{"formula": "wurtzite AlN", "sg": "P63mc", "case": "Ca on Al's site next to Hf on Al's site, in its lowest form at each charge", "xc": "HSE06", "remark": "its two charges lie on unlike sites or axes; not checked against measurements", "(+1/0) charge transition level above the VBM at -1.5% hydrostatic volume change [eV]": 0.619, "(+1/0) charge transition level above the VBM at +1.5% hydrostatic volume change [eV]": 0.604, "Fermi level above EV at which the stable charge state changes between +1 and 0, with -2% biaxial strain in the (001) plane [eV]": 0.805, "Fermi level above EV at which the stable charge state changes between +1 and 0, with +2% biaxial strain in the (001) plane [eV]": 0.419, "defect level E(+1/0) − Ev in the most stable orientation, uniaxially stressed along [100] to -1% strain [eV]": 0.660, "defect level E(+1/0) − Ev in the most stable orientation, uniaxially stressed along [100] to +1% strain [eV]": 0.592}
{"formula": "GaAs", "case": "Rh-on-Ga substitution (Rh_{Ga}), most favourable atomic arrangement for each defect charge", "xc": "HSE06", "remark": "the spin is unsure", "(0/-1) charge transition level above the VBM at -1.5% hydrostatic volume change [eV]": 0.658, "(0/-1) charge transition level above the VBM at +1.5% hydrostatic volume change [eV]": 0.628, "charge transition level ε(0/-1) relative to the VBM at -2% biaxial strain in the (001) plane, most favorable defect orientation [eV]": 0.657, "charge transition level ε(0/-1) relative to the VBM at +2% biaxial strain in the (001) plane, most favorable defect orientation [eV]": 0.607, "defect level E(0/-1) − Ev in the most stable orientation, uniaxially stressed along [110] to -1% strain [eV]": 0.628, "defect level E(0/-1) − Ev in the most stable orientation, uniaxially stressed along [110] to +1% strain [eV]": 0.635}
{"formula": "rhombohedral LaAlO3", "sg": "#167", "case": "Ni-on-Al substitution (Ni_{Al}), most favourable atomic arrangement for each defect charge", "xc": "HSE06", "remark": "rough, as the host's stress is far from linear; the supercell may bias an open shell's anisotropy; not checked against measurements", "(0/-1) charge transition level above the VBM at -1.5% hydrostatic volume change [eV]": 1.666, "(0/-1) charge transition level above the VBM at +1.5% hydrostatic volume change [eV]": 1.469, "Fermi level above EV at which the stable charge state changes between 0 and -1, with +2% biaxial strain in the (001) plane [eV]": 1.266, "defect level E(0/-1) − Ev in the most stable orientation, uniaxially stressed along [100] to -1% strain [eV]": 1.539, "defect level E(0/-1) − Ev in the most stable orientation, uniaxially stressed along [100] to +1% strain [eV]": 1.525}
{"formula": "monoclinic ZrO2", "sg": "#14", "case": "Sr–C defect pair (Sr_{Zr}–C_{O}), most favourable atomic arrangement for each defect charge", "xc": "HSE06", "remark": "its two charges lie on unlike sites or axes; not checked against measurements", "(+2/0) charge transition level above the VBM at -1.5% hydrostatic volume change [eV]": 3.238, "(+2/0) charge transition level above the VBM at +1.5% hydrostatic volume change [eV]": 3.252, "Fermi level above EV at which the stable charge state changes between +2 and 0, with -2% biaxial strain in the (001) plane [eV]": 3.273, "thermodynamic transition level ε(+2/0) relative to the valence band maximum, uniaxial stress along [100] giving -1% strain [eV]": 3.274, "thermodynamic transition level ε(+2/0) relative to the valence band maximum, uniaxial stress along [100] giving +1% strain [eV]": 3.225}
{"formula": "AlAs", "case": "vacancy–Be defect pair (Vac_{As}–Be_{Al}), most favourable atomic arrangement for each defect charge", "xc": "HSE06", "remark": "not checked against measurements", "(+2/0) charge transition level above the VBM at -1.5% hydrostatic volume change [eV]": 0.560, "(+2/0) charge transition level above the VBM at +1.5% hydrostatic volume change [eV]": 0.769, "charge transition level ε(+2/0) relative to the VBM at +2% biaxial strain in the (001) plane, most favorable defect orientation [eV]": 0.683, "defect level E(+2/0) − Ev in the most stable orientation, uniaxially stressed along [110] to +1% strain [eV]": 0.658}
{"formula": "beta-Si3N4", "sg": "P63/m", "case": "interstitial Fe, in its lowest form at each charge", "xc": "HSE06", "remark": "the supercell may bias an open shell's anisotropy; not checked against measurements", "(+1/0) charge transition level above the VBM at -1.5% hydrostatic volume change [eV]": 4.688, "(+1/0) charge transition level above the VBM at +1.5% hydrostatic volume change [eV]": 4.708, "Fermi level above EV at which the stable charge state changes between +1 and 0, with -2% biaxial strain in the (001) plane [eV]": 4.534, "Fermi level above EV at which the stable charge state changes between +1 and 0, with +2% biaxial strain in the (001) plane [eV]": 4.810, "defect level E(+1/0) − Ev in the most stable orientation, uniaxially stressed along [100] to -1% strain [eV]": 4.670, "defect level E(+1/0) − Ev in the most stable orientation, uniaxially stressed along [100] to +1% strain [eV]": 4.712}
{"formula": "HfSiO4", "sg": "I41/amd", "case": "B on Si's site next to Y on Hf's site, in its lowest form at each charge", "xc": "HSE06", "remark": "the pair may not be bound; the supercell may bias an open shell's anisotropy; not checked against measurements", "(-1/-2) charge transition level above the VBM at -1.5% hydrostatic volume change [eV]": 1.625, "Fermi level above EV at which the stable charge state changes between -1 and -2, with -2% biaxial strain in the (001) plane [eV]": 1.711, "defect level E(-1/-2) − Ev in the most stable orientation, uniaxially stressed along [100] to -1% strain [eV]": 1.641}
{"formula": "cubic Sc2O3", "case": "Zr–Al defect pair (Zr_{Sc}–Al_{Sc}), most favourable atomic arrangement for each defect charge", "xc": "HSE06", "remark": "the supercell may bias an open shell's anisotropy; its two charges lie on unlike sites or axes; not checked against measurements", "(+1/0) charge transition level above the VBM at -1.5% hydrostatic volume change [eV]": 5.123, "(+1/0) charge transition level above the VBM at +1.5% hydrostatic volume change [eV]": 5.073, "charge transition level ε(+1/0) relative to the VBM at -2% biaxial strain in the (001) plane, most favorable defect orientation [eV]": 5.062, "charge transition level ε(+1/0) relative to the VBM at +2% biaxial strain in the (001) plane, most favorable defect orientation [eV]": 4.963, "defect level E(+1/0) − Ev in the most stable orientation, uniaxially stressed along [110] to -1% strain [eV]": 5.086, "defect level E(+1/0) − Ev in the most stable orientation, uniaxially stressed along [110] to +1% strain [eV]": 5.068}
{"formula": "zinc-blende InP", "sg": "F-43m", "case": "Ru on In's site, in its lowest form at each charge", "xc": "HSE06", "remark": "the spin is unsure", "(0/-1) charge transition level above the VBM at -1.5% hydrostatic volume change [eV]": 1.277, "(0/-1) charge transition level above the VBM at +1.5% hydrostatic volume change [eV]": 1.254, "charge transition level ε(0/-1) relative to the VBM at -2% biaxial strain in the (001) plane, most favorable defect orientation [eV]": 1.237, "charge transition level ε(0/-1) relative to the VBM at +2% biaxial strain in the (001) plane, most favorable defect orientation [eV]": 1.062, "defect level E(0/-1) − Ev in the most stable orientation, uniaxially stressed along [110] to -1% strain [eV]": 1.195, "defect level E(0/-1) − Ev in the most stable orientation, uniaxially stressed along [110] to +1% strain [eV]": 1.245}
{"formula": "MgO", "sg": "Fm-3m", "case": "B on Mg's site next to Li on Mg's site, in its lowest form at each charge", "xc": "HSE06", "remark": "the supercell may bias an open shell's anisotropy; not checked against measurements", "(+1/0) charge transition level above the VBM at -1.5% hydrostatic volume change [eV]": 0.245, "(+1/0) charge transition level above the VBM at +1.5% hydrostatic volume change [eV]": 0.282, "charge transition level ε(+1/0) relative to the VBM at -2% biaxial strain in the (001) plane, most favorable defect orientation [eV]": 0.132, "charge transition level ε(+1/0) relative to the VBM at +2% biaxial strain in the (001) plane, most favorable defect orientation [eV]": 0.247, "defect level E(+1/0) − Ev in the most stable orientation, uniaxially stressed along [110] to -1% strain [eV]": 0.213, "defect level E(+1/0) − Ev in the most stable orientation, uniaxially stressed along [110] to +1% strain [eV]": 0.225}
{"formula": "CdTe", "case": "tellurium divacancy (Vac_{Te}–Vac_{Te}), most favourable atomic arrangement for each defect charge", "xc": "HSE06", "remark": "the pair may not be bound; not checked against measurements", "(+4/+2) charge transition level above the VBM at -1.5% hydrostatic volume change [eV]": 0.278, "(+4/+2) charge transition level above the VBM at +1.5% hydrostatic volume change [eV]": 0.498, "charge transition level ε(+4/+2) relative to the VBM at -2% biaxial strain in the (001) plane, most favorable defect orientation [eV]": 0.236, "charge transition level ε(+4/+2) relative to the VBM at +2% biaxial strain in the (001) plane, most favorable defect orientation [eV]": 0.409, "defect level E(+4/+2) − Ev in the most stable orientation, uniaxially stressed along [110] to -1% strain [eV]": 0.326, "defect level E(+4/+2) − Ev in the most stable orientation, uniaxially stressed along [110] to +1% strain [eV]": 0.387}
{"formula": "monoclinic HfO2", "case": "S–In defect pair (S_{O}–In_{Hf}), most favourable atomic arrangement for each defect charge", "xc": "HSE06", "remark": "its two charges lie on unlike sites or axes; not checked against measurements", "(+3/+1) charge transition level above the VBM at -1.5% hydrostatic volume change [eV]": 1.786, "(+3/+1) charge transition level above the VBM at +1.5% hydrostatic volume change [eV]": 1.892, "Fermi level above EV at which the stable charge state changes between +3 and +1, with -2% biaxial strain in the (001) plane [eV]": 1.973, "Fermi level above EV at which the stable charge state changes between +3 and +1, with +2% biaxial strain in the (001) plane [eV]": 1.798, "thermodynamic transition level ε(+3/+1) relative to the valence band maximum, uniaxial stress along [100] giving -1% strain [eV]": 1.870, "thermodynamic transition level ε(+3/+1) relative to the valence band maximum, uniaxial stress along [100] giving +1% strain [eV]": 1.787}
{"formula": "ZrSiO4", "sg": "I41/amd", "case": "N on O's site next to Y on Zr's site, in its lowest form at each charge", "xc": "HSE06", "remark": "the pair may not be bound; the supercell may bias an open shell's anisotropy; not checked against measurements", "(0/-1) charge transition level above the VBM at -1.5% hydrostatic volume change [eV]": 1.996, "(0/-1) charge transition level above the VBM at +1.5% hydrostatic volume change [eV]": 1.987, "Fermi level above EV at which the stable charge state changes between 0 and -1, with -2% biaxial strain in the (001) plane [eV]": 1.992, "Fermi level above EV at which the stable charge state changes between 0 and -1, with +2% biaxial strain in the (001) plane [eV]": 1.982, "defect level E(0/-1) − Ev in the most stable orientation, uniaxially stressed along [100] to -1% strain [eV]": 2.004, "defect level E(0/-1) − Ev in the most stable orientation, uniaxially stressed along [100] to +1% strain [eV]": 2.005}
{"formula": "4H-SiC", "sg": "P63mc", "case": "B on Si's site next to Ga on Si's site, in its lowest form at each charge", "xc": "HSE06", "remark": "the pair may not be bound; not checked against measurements", "(-1/-2) charge transition level above the VBM at -1.5% hydrostatic volume change [eV]": 1.070, "(-1/-2) charge transition level above the VBM at +1.5% hydrostatic volume change [eV]": 1.051, "Fermi level above EV at which the stable charge state changes between -1 and -2, with -2% biaxial strain in the (001) plane [eV]": 1.069, "Fermi level above EV at which the stable charge state changes between -1 and -2, with +2% biaxial strain in the (001) plane [eV]": 0.911, "defect level E(-1/-2) − Ev in the most stable orientation, uniaxially stressed along [100] to -1% strain [eV]": 1.026, "defect level E(-1/-2) − Ev in the most stable orientation, uniaxially stressed along [100] to +1% strain [eV]": 1.028}
{"formula": "alpha-Al2O3", "case": "O–Ga defect pair (O_{i}–Ga_{Al}), most favourable atomic arrangement for each defect charge", "xc": "HSE06", "remark": "not checked against measurements", "(0/-2) charge transition level above the VBM at -1.5% hydrostatic volume change [eV]": 4.220, "(0/-2) charge transition level above the VBM at +1.5% hydrostatic volume change [eV]": 4.141, "Fermi level above EV at which the stable charge state changes between 0 and -2, with -2% biaxial strain in the (001) plane [eV]": 4.244, "Fermi level above EV at which the stable charge state changes between 0 and -2, with +2% biaxial strain in the (001) plane [eV]": 3.919, "defect level E(0/-2) − Ev in the most stable orientation, uniaxially stressed along [100] to -1% strain [eV]": 4.200, "defect level E(0/-2) − Ev in the most stable orientation, uniaxially stressed along [100] to +1% strain [eV]": 4.145}
{"formula": "GaP", "case": "Mo-on-Ga substitution (Mo_{Ga}), most favourable atomic arrangement for each defect charge", "xc": "HSE06", "remark": "not checked against measurements", "(+1/0) charge transition level above the VBM at -1.5% hydrostatic volume change [eV]": 0.915, "(+1/0) charge transition level above the VBM at +1.5% hydrostatic volume change [eV]": 0.951, "charge transition level ε(+1/0) relative to the VBM at -2% biaxial strain in the (001) plane, most favorable defect orientation [eV]": 0.792, "charge transition level ε(+1/0) relative to the VBM at +2% biaxial strain in the (001) plane, most favorable defect orientation [eV]": 0.802, "defect level E(+1/0) − Ev in the most stable orientation, uniaxially stressed along [110] to -1% strain [eV]": 0.859, "defect level E(+1/0) − Ev in the most stable orientation, uniaxially stressed along [110] to +1% strain [eV]": 0.902}